According to ωB97X-D3(BJ), the reactant complex of the gas-phase protolysis TaHCp2(OH)2 + H2O → TaCp2(OH)3 + H2 (singlet) has a d(Ta–H) for the bond broken by the reaction of 1.76 angstrom, a Mayer bond order (MBO) of the Ta–H bond cleaved during the reaction of 0.91, a d(H–O) for the bond broken by the reaction of 0.99 angstrom, a Mayer bond order (MBO) of the H–O bond cleaved during the reaction of 0.94, a separation of the tantalum and oxygen atoms between which the reaction forms a bond of 3.84 angstrom and a Ta-O Mayer bond order (bond formed by the reaction) of 0.00.